ZrTaWC3 [P-3m1, #164], P-3m1 ordered phase, 33% dissimilar pairs; PBEsol; D(E) averaged from about 0.4 eV below to about 0.4 eV above E_F 0.318 states/eV per atom; energy per atom referenced to the P3m1 atomic arrangement -2.286 meV atom⁻¹
TiCo4Al8 [I4/mmm]; PBEsol; D(E) averaged from about 0.4 eV below to about 0.4 eV above E_F 0.695 states/eV per atom
CoWP [Pnma], +4.5% shear strain between [100] and [010]; r2SCAN+rVV10 (remark: doubtful: the average over energy may be far from the value at the Fermi level itself, and can even change the other way); D(E) averaged from about 0.4 eV below to about 0.4 eV above E_F 0.592 states/eV per atom
W2MoReS8 [P-6m2, #187]; rSCAN; D(E) averaged from about 0.4 eV below to about 0.4 eV above E_F 0.291 states/eV per atom
Hg4Ga4SSe7 [P3m1]; r2SCAN+D3(BJ); D(E) averaged from about 0.4 eV below to about 0.4 eV above E_F 0.456 states/eV per atom
RhCoAs [Pnma, #62], ε_[010] = +2.4%, uniaxial; PBE; D(E) averaged from about 0.4 eV below to about 0.4 eV above E_F 0.833 states/eV per atom; spin polarisation in the vicinity of the Fermi level -23.15 %; maximum local spin moment 0.373 μB; total energy per atom referenced to zero strain 3.924 meV atom⁻¹; stress along the uniaxial loading direction (positive for tension) 4.072 GPa
ordered Ta0.25Nb0.75O2 [Cmmm, #65], biaxially strained by +1% in the (001) plane; PBEsol; D(E) averaged from about 0.4 eV below to about 0.4 eV above E_F 0.450 states/eV per atom; average in-plane stress (tensile positive) 4.167 GPa
Zr3W3Al2C4 [P-3m1, #164], keeping the Ti3W3Al2C4 lattice; LDA; D(E) averaged from about 0.4 eV below to about 0.4 eV above E_F 0.317 states/eV per atom